Computed values

GGA-PBE run on GeSb2Te4 (GST-124), two-dimensional (2D) nanosheet, bilayer, 180° twist, Te on top of Sb (remark: doubtful: so small a gap may close between the k-points) finished: theoretical band gap = 0.03 eV
GGA-PBE run on Pt2Ti2GeSi in P-4m2 finished: theoretical band gap = 0.85 eV
GW (G0W0 from PBEsol) run on cristobalite-like boron orthophosphate finished: theoretical band gap = 10.45 eV
HSE06@PBE run on α-cristobalite aluminium orthophosphate finished: theoretical band gap = 7.55 eV; vs expt.: AlPO4 (phase not stated): optical gap 8.1 eV